DFT results

Formula, System, Method, Calculated band gap [eV]
GaP, sheet, hybrid DFT (HSE06), 2.24